Calculated properties

Crystal  Space group  System  Theory  Result
Ag2MgSnTe4  I-42m  -  r2SCAN+rVV10  density ρ 5.46 g/cm^3; energy above the convex hull of competing phases 42 meV per atom; cohesive energy per atom 3.04 eV per atom
La12Nb4O27Se  P1  -  r2SCAN  density ρ 6.16 g/cm^3; energy above the convex hull of competing phases 45 meV per atom; cohesive energy per atom 6.95 eV per atom
BeAl4B2O10  P21/c  -  r2SCAN  density ρ 3.72 g/cm^3; energy above the convex hull of competing phases 44 meV per atom; cohesive energy per atom 6.50 eV per atom
Ir15Cu  Im-3m  no spin  r2SCAN  density ρ 21.72 g/cm^3; cohesive energy per atom 6.90 eV per atom; DOS(EF) 0.766 per eV per atom
Ca3CrN3  P63/m  -  r2SCAN  density ρ 3.13 g/cm^3; energy above the convex hull of competing phases 34 meV per atom; cohesive energy per atom 4.50 eV per atom; DOS(EF) 0.29 per eV per atom
BaBPO5  P3121  -  r2SCAN  density ρ 4.18 g/cm^3; energy above the convex hull of competing phases -24 meV per atom; cohesive energy per atom 6.13 eV per atom
ordered Sc0.0625Ga0.9375N  I-43m  -  r2SCAN  density ρ 5.91 g/cm^3; energy above the convex hull of competing phases 44 meV per atom; cohesive energy per atom 4.56 eV per atom
Rb2LaSb4O12F  C2/m  -  r2SCAN+rVV10  density ρ 4.89 g/cm^3; cohesive energy per atom 4.68 eV per atom
BaBeO2  I-42d  -  r2SCAN  density ρ 5.87 g/cm^3; energy above the convex hull of competing phases 202 meV per atom; cohesive energy per atom 5.59 eV per atom
CaY2O2  I4/mmm  -  r2SCAN+rVV10  density ρ 3.19 g/cm^3; energy above the convex hull of competing phases 85 meV per atom; cohesive energy per atom 5.85 eV per atom; DOS(EF) 0.57 per eV per atom
Ba4La4Cu4Ti4O23  P4/mmm  -  r2SCAN+U  density ρ 6.48 g/cm^3; DOS(EF) 0.045 per eV per atom
Bi2Cu4ThO4S4  I4/mmm  no spin  r2SCAN+rVV10  density ρ 7.50 g/cm^3; cohesive energy per atom 4.72 eV per atom; DOS(EF) 0.49 per eV per atom